Calculated properties

Q: What does DFT (r2SCAN) give for Li4Fe3NiO8 (R-3m)?
A: The highest spin magnetic moment among all atomic sites is 4.040 μB.

Q: What does PET-OMat-S (machine-learned potential) give for MnFe3 (C2/m, no. 12) (-1% (001) biaxial strain)?
A: The energy difference ΔE with respect to the unstrained lattice is 1.062 meV per atom and the average in-plane normal stress (+ tensile, − compressive) is -1.104 GPa.